Simulation summary

crystal, symmetry, case, theory, result
Sc4Zr5, "I4/mmm, no. 139", "(110) surface, slab thickness = 6.7 Å", HISS, density of states within about 0.2 eV of the Fermi level 1.373 states/eV per atom
Au8Sn, "I4/mmm, no. 139", "(001) surface, slab thickness = 8.2 Å", HSE06, calculated band gap 0.00 eV